Computed values

We ran HSE06 hybrid DFT on Sc2SiSe (space group R-3m, #166) and found that its calculated energy gap is 0.00 eV.
When a nanosheet of Mo4Te5Se2S is calculated with DFT (PBEsol) (remark: doubtful), the ionization potential (IP) is 4.99 eV.
We ran r2SCAN meta-GGA on TiNb2Mo3 (space group Cmm2, #35) and found that its volume is 16.5 Å^3/atom.
When the (110) face of Y3PdZn2 (space group P4/mmm, #123) (7.5 Å thick film) is calculated with DFT (PBEsol), the E_surf is 1.22 J/m^2.
We ran DFT-LDA on a Pd dopant on a Ti site in LiNbO3-type ZnTiO3 (space group R3c, #161) (site fraction 1/8) (remark: doubtful: it includes the strain energy of another functional's geometry) and found that its substitution energy is 8.33 eV.
We ran r2SCAN meta-GGA on a Sb dopant on a Ge site (10-fold site) in ScFe6Ge4 (space group R-3m, #166) (site fraction 1/16) (remark: not the ground state) and found that its substitution energy is 0.96 eV.
We ran r2SCAN meta-GGA on a neutral vacancy on the Zn sublattice (site 2 of 2) in Hf4CuZn3 (space group P4/mmm, #123) (relative to the pure elements, supercell of 32 atoms) and found that its formation enthalpy is 1.90 eV.
We ran DFT (PBEsol) on the neutral Hg self-interstitial in Hg5ZnS6 (space group P3m1, #156) (relative to the pure elements, supercell of 36 atoms) and found that its formation enthalpy is 1.39 eV.
When a Sn dopant on a Pt site in PtTe (space group R-3m, #166) (doped with 25% tin) is calculated with optB88-vdW, the density of states N(E) averaged over approximately EF ± 0.4 eV is 0.574 states/eV per atom.
We ran r2SCAN meta-GGA on a neutral W antisite on the Mn site in WMn2 (space group Fd-3m, #227) (24-site supercell) and found that its mean radial shift ⟨Δr⟩ of the defect's first neighbours (negative if inward) is 0.071 Å and its maximum atomic displacement in the host lattice is 0.071 Å.
When a N dopant on an O site (6-fold site) in BaLaFeNbO6 (space group I-4, #82) (site fraction 1/24) is calculated with r2SCAN meta-GGA, the density of states N(E) averaged over approximately EF ± 0.4 eV is 0.144 states/eV per atom, the spin polarization near the Fermi level is -100 %, the net spin magnetization integrated over the cell is 17 Bohr magnetons and the largest atomic spin magnetic moment is 3.745 Bohr magnetons.
When Nb2VB6 (space group R-3m, #166) is calculated with SevenNet-l3i5 (machine-learned potential), the polycrystalline transverse sound velocity is 4.930 km/s and the Debye temperature ΘD from the average sound velocity is 787.6 K.
When the (010) face of Ba2Zn2PAsO (space group Cm, #8) (10.1 Å thick film) is calculated with SevenNet-l3i5 (machine-learned potential), the E_surf is 0.55 J/m^2.
We ran DFT (PBEsol) on CuFeSb (space group R3m, #160) and found that its polycrystalline transverse sound velocity is 2.214 km/s and its Debye temperature ΘD from the average sound velocity is 294.9 K.
We ran PET-MAD-S 1.6 (machine-learned potential) on the (100) surface of Sc3Sb2Te (space group C2/m) (14.5 Å film) and found that its E_surf is 0.49 J/m^2.
When a (110)-oriented film of Sr2Ir (~8 Å thick, outermost Ir replaced by Rh) is calculated with r2SCAN meta-GGA, the density of states N(E) averaged over approximately EF ± 0.2 eV is 0.781 states/eV per atom.